First-principles data

* monoclinic ZrO2 [P21/c], Cd on Zr's site, charge -1, spin 1/2, about C1 symmetry, nucleus: Zr with 7 O at 1.99 to 2.32 Å, 4.71 Å from the atom with the most spin: HSE06 (remark: this charge is never the stable one; the isotropic part is numerically unsure by about 3 MHz; the isotropic part lacks core polarization) ⁹¹Zr isotropic hyperfine coupling constant -8.05 MHz
* ordered Hf0.5Zr0.5O2 [Pc], W–N complex (W_Hf–N_O), polar orthorhombic phase, Hf and Zr in alternate (001) planes, charge 0, spin 1/2, on the O site with 2 Hf and 1 Zr at a mean 2.11 Å, about C1 symmetry, nucleus: Zr with 7 O at 2.04 to 2.28 Å, 3.4 Å from the atom with the most spin: HSE06 (remark: hardly checked against measurements for such a metal; the isotropic part is numerically unsure by about 3 MHz; the isotropic part lacks core polarization) ⁹¹Zr isotropic hyperfine coupling constant -16.8 MHz